Sn4C3O [#65] by HSE06 => density of states within about 0.2 eV of the Fermi level 0.168 states/eV per atom
Ni2CoAl4 [#166] by r²SCAN+rVV10 => density of states within about 0.2 eV of the Fermi level 0.727 states/eV per atom
Ir2PtPd [#123], fixed Ir2PtNi cell by HSE06 => density of states within about 0.2 eV of the Fermi level 0.738 states/eV per atom, mean Fermi velocity 5.532 10⁵ m/s
Mo2TiTe6 [#12] by r²SCAN+rVV10 => density of states within about 0.2 eV of the Fermi level 0.340 states/eV per atom